First-principles data

K₃(NO₂)₂I (C2/m) was studied in DFT (r2SCAN), where its calculated energy gap equals 3.00 eV.